optB88-vdW//r2SCAN+rVV10 predicts that diethylzinc adsorbed on amorphous Al2O3 with 7.2 OH/nm² (in-plane cell area 1.11 nm²) (remark: not checked against measurements; one patch of a glass that a learned potential made; the slab has a lower form) has a molecular adsorption energy (negative if bound) of -1.09 eV.